DFT results

| formula | space group | system | functional | remark | result |
|---|---|---|---|---|---|
| o-hafnium dioxide | #29 | Mn interstitial defect | DD-RSH-CAM | a lower state may be missing; less sure for a partly filled d or f shell; this method missed its lab check | trap level E_t − E_v (+3/+4) 1.79 eV; trap depth E_c − E_t (+3/+4) 5.34 eV; trap level E_t − E_v (+2/+3) 2.74 eV; trap depth E_c − E_t (+2/+3) 4.38 eV; trap level E_t − E_v (+1/+2) 5.23 eV; trap depth E_c − E_t (+1/+2) 1.89 eV |
| ordered AlSb0.75As0.25 | #215 | substitutional Ba on the Al site, atomically ordered alloy | DD-RSH-CAM | spin-orbit coupling matters here, and is left out; this method missed its lab check | trap level E_t − E_v (-1/0) 0.59 eV; trap depth E_c − E_t (-1/0) 0.88 eV |
| ordered GeSe0.25S0.75 | #2 | substitutional Si on the Se site, atomically ordered alloy | r2SCAN+rVV10 with HSE06 band edges | a charge may not be stable | trap level E_t − E_v (+2/+4) 0.06 eV; trap depth E_c − E_t (+2/+4) 1.56 eV; trap level E_t − E_v (+1/+2) 0.20 eV; trap depth E_c − E_t (+1/+2) 1.42 eV; trap level E_t − E_v (0/+1) 0.32 eV; trap depth E_c − E_t (0/+1) 1.30 eV |
| magnesium aluminum oxide spinel | - | substitutional Ca on the Al site | DD-RSH-CAM | a lower state may be missing; the host's gap may be too wide; this method missed its lab check | trap level E_t − E_v (0/+1) 1.91 eV; trap depth E_c − E_t (0/+1) 7.33 eV; trap level E_t − E_v (-1/0) 2.37 eV; trap depth E_c − E_t (-1/0) 6.87 eV |
| alpha-germanium monoselenide | - | substitutional Bi on the Se site | HSE06 hybrid DFT | may be too deep; spin-orbit coupling matters here, and is left out; a charge may not be stable; not checked against measurements | trap level E_t − E_v (0/+1) 0.23 eV; trap depth E_c − E_t (0/+1) 1.13 eV; trap level E_t − E_v (-1/0) 0.42 eV; trap depth E_c − E_t (-1/0) 0.95 eV |
| rutile titania | - | substitutional Ga on the Ti site | DD-RSH-CAM | a charge may not be stable; this method missed its lab check | trap level E_t − E_v (0/+1) 0.88 eV |
| MgZnSe2 | P-4m2 | B on Mg's site, an ordered alloy | DD-RSH-CAM | this method missed its lab check | trap level E_t − E_v (-1/+1) 3.49 eV; trap depth E_c − E_t (-1/+1) 0.26 eV |
| Zr on Mo's site beside O on S's site in free-standing monolayer 2H-MoS2 | - | - | HSE06 hybrid DFT | such values missed their lab check | trap level E_t − E_v (0/+1) -0.05 eV; trap depth E_c − E_t (0/+1) 2.27 eV; ε(+1/0) vs. vacuum -6.43 eV; trap level E_t − E_v (-1/0) 0.91 eV; trap depth E_c − E_t (-1/0) 1.31 eV; ε(0/-1) vs. vacuum -5.46 eV |
| HfSiO4 | I41/amd | P on Si's site next to Y on Hf's site, in its lowest form at each charge | r2SCAN meta-GGA | its two charges lie on unlike sites or axes; not checked against measurements | trap level E_t − E_v (-2/0) 5.11 eV; pressure coefficient of ε(0/-2) − E_V 23 meV/GPa; pressure dependence of the (0/-2) level depth below E_C, d(E_C − E_T)/dP 1 meV/GPa |
| luzonite Ga3AlAs4 | P-43m | interstitial Mn, an ordered alloy | DD-RSH-CAM | a lower state may be missing; a less sure level; may be too deep; less sure for a partly filled d or f shell; this method missed its lab check | trap level E_t − E_v (+1/+2) 1.52 eV; trap depth E_c − E_t (+1/+2) 0.37 eV; trap level E_t − E_v (0/+1) 1.76 eV; trap depth E_c − E_t (0/+1) 0.14 eV |
| rutile germanium oxide | - | substitutional Ir on the Ge site, spin magnetic moments of 1 and 0 μB in charge states 0 and -1, respectively | r2SCAN meta-GGA | this method missed its lab check | trap level E_t − E_v (-1/0) 2.12 eV; trap depth E_c − E_t (-1/0) 0.39 eV |
| rock salt magnesia | - | substitutional Rh on the Mg site, lowest formation energy configuration for each q | DD-r2SCAN | not checked against measurements | trap level E_t − E_v (0/+1) 4.68 eV; pressure coefficient of ε(+1/0) − E_V 20 meV/GPa; pressure dependence of the (+1/0) level depth below E_C, d(E_C − E_T)/dP 45 meV/GPa |
| beta-trisilicon tetranitride | #176 | Al–Si complex (Al_Si–Si_N), N site, CN = 3 (Si), d_avg = 1.73 Å, M = 1 μB (q = +3), 0 μB (q = +2), metastable at q = +2 | r2SCAN meta-GGA | one charge is never the lowest (negative U); this method missed its lab check | trap level E_t − E_v (+2/+3) 0.06 eV; trap depth E_c − E_t (+2/+3) 4.92 eV |
| ζ-niobia | - | substitutional B on the Nb site | DD-RSH-CAM | - | trap level E_t − E_v (+2/+3) 1.11 eV; trap depth E_c − E_t (+2/+3) 3.70 eV; trap level E_t − E_v (-2/+2) 2.47 eV; trap depth E_c − E_t (-2/+2) 2.35 eV |
| ordered AlSb0.125As0.875 | #216 | substitutional Ge on the Al site, site 16e of an ordered alloy, neighbours 3×As and 1×Sb, ⟨d⟩ = 2.49 Å | HSE06 hybrid DFT | this method missed its lab check | trap level E_t − E_v (0/+1) 1.57 eV; trap depth E_c − E_t (0/+1) 0.09 eV |
| Sn on B's site beside O on N's site in free-standing monolayer h-BN | - | - | HSE06 hybrid DFT | such values missed their lab check | trap level E_t − E_v (0/+1) -0.39 eV; ε(+1/0) vs. vacuum -6.96 eV; trap level E_t − E_v (-1/0) 5.15 eV; ε(0/-1) vs. vacuum -1.42 eV |
| C | Fd-3m | Pt on C's site, net spin 0 μB at charge +2 and 1 μB at charge +1 | r2SCAN meta-GGA | this method missed its lab check | trap level E_t − E_v (+1/+2) 0.83 eV; trap depth E_c − E_t (+1/+2) 3.53 eV |
| beta-gallia | #12 | vacancy–H complex (V_Ga–H_i), Ga site, CN = 4 (O), d_avg = 1.84 Å, M = 1 μB (q = -1), 0 μB (q = -2), metastable at q = -1 | r2SCAN meta-GGA | this method missed its lab check | trap level E_t − E_v (-2/-1) 0.77 eV; trap depth E_c − E_t (-2/-1) 2.25 eV |
| wurtzite GaN | P63mc | S on N's site next to Sn on Ga's site, net spin 0 μB at charge +2 and 1 μB at charge +1, in a metastable form at charge +2 | r2SCAN meta-GGA | the pair isn't bound at some charges; this method missed its lab check | trap level E_t − E_v (+1/+2) 2.34 eV; trap depth E_c − E_t (+1/+2) 0.03 eV |
| 4H-carborundum | #186 | Ga–Mg complex (Ga_Si–Mg_Si), lowest formation energy configuration for each q | r2SCAN meta-GGA | the spin is unsure; the pair may not be bound; its two charges lie on unlike sites or axes; not checked against measurements | trap level E_t − E_v (-2/-1) 0.96 eV; pressure coefficient of ε(-1/-2) − E_V 4 meV/GPa; pressure dependence of the (-1/-2) level depth below E_C, d(E_C − E_T)/dP -1 meV/GPa |
| diamond cubic elemental silicon | - | Bi–Te complex (Bi_Si–Te_Si), lowest formation energy configuration for each q | HSE06 hybrid DFT | the pair may not be bound | trap level E_t − E_v (+1/+3) 0.09 eV; pressure coefficient of ε(+3/+1) − E_V -8 meV/GPa; pressure dependence of the (+3/+1) level depth below E_C, d(E_C − E_T)/dP -10 meV/GPa |
| added W atom in a-SiN:H (H content 20 at.%) | - | most stable site in each amorphous cell, cell-averaged | HSE06 on r2SCAN geometries | not checked against measurements; the glass is a bond-switching model | trap level E_t − E_v (+1/+2) 1.28 eV; trap level E_t − E_v (0/+1) 2.17 eV |
| InGaZnO4 (indium gallium zinc oxide) | #10 | Al–F complex (Al_Ga–F_i), no cation disorder, net spin moment per supercell 2 μB in charge state +1 and 1 μB in charge state 0 | HSE06 hybrid DFT | the same atoms are lower as another defect | trap level E_t − E_v (0/+1) 0.43 eV; trap depth E_c − E_t (0/+1) 2.59 eV |
| quartz (silicon dioxide) | #154 | F–Hf complex (F_O–Hf_Si), net spin moment: 1 μB for charge 0, 0 μB for charge -1, metastable defect configuration for charge 0 | DD-r2SCAN | one charge is never the lowest (negative U); it has rearranged away from the named sites | trap level E_t − E_v (-1/0) 6.19 eV; trap depth E_c − E_t (-1/0) 4.39 eV |
| alpha-aluminium oxide | - | substitutional Mg on the Al site, spin magnetic moments of 2 and 1 μB in charge states +1 and 0, respectively | HISS | this method missed its lab check | trap level E_t − E_v (0/+1) 0.75 eV; trap depth E_c − E_t (0/+1) 8.69 eV |
| cobalt interstitial in amorphous SnO2 | - | most stable site in each amorphous cell, cell-averaged | DD-PBE0 on r2SCAN geometries | not checked against measurements; a learned potential made the glass | trap level E_t − E_v (+2/+3) 1.24 eV |
| Ga7AlAs8 | F-43m | H on As's site, an ordered alloy, on the 16e site with 4 Ga neighbours at a mean 2.46 Å | r2SCAN with HSE06 band edges | spin-orbit coupling matters here, and is left out | trap level E_t − E_v (0/+2) 0.55 eV; trap depth E_c − E_t (0/+2) 0.93 eV; trap level E_t − E_v (-2/0) 1.09 eV; trap depth E_c − E_t (-2/0) 0.40 eV |
| rhombohedral Bi2Se3 | R-3m | Ge on Bi's site | r2SCAN+rVV10 with HSE06 band edges | spin-orbit coupling matters here, and is left out; this method missed its lab check | trap level E_t − E_v (-1/+1) 0.24 eV; trap depth E_c − E_t (-1/+1) 0.57 eV |
| ordered Mg0.25Zn0.75Se | #215 | substitutional Ir on the Zn site, atomically ordered alloy | HSE06 hybrid DFT | spin-orbit coupling matters here, and is left out; less sure for a partly filled d or f shell; a charge may not be stable; the host's gap may be too narrow | trap level E_t − E_v (+1/+2) 0.26 eV; trap depth E_c − E_t (+1/+2) 2.38 eV |
| an extra Ag atom in amorphous GeSe | - | mean over cells' lowest sites | r2SCAN meta-GGA | not checked against measurements; a learned potential made the glass; a charge between them is left out, as it didn't stay on the guest | trap level E_t − E_v (-1/+1) 0.46 eV |
| substitutional As on the Se site in freestanding 1T-SnSe2 monolayer | - | - | dielectric-dependent range-separated hybrid r2SCAN | the defect holds the carrier little better than the perfect sheet does; the same atoms are lower as another defect; such values missed their lab check | trap level E_t − E_v (+1/+2) 0.07 eV; trap depth E_c − E_t (+1/+2) 2.30 eV; ε(+2/+1) vs. vacuum -6.98 eV |
| ordered Ga0.75Al0.25P | #215 | F interstitial defect, atomically ordered alloy | HSE06 hybrid DFT | a lower state may be missing; this method missed its lab check | trap level E_t − E_v (-1/+1) 0.50 eV; trap depth E_c − E_t (-1/+1) 1.79 eV |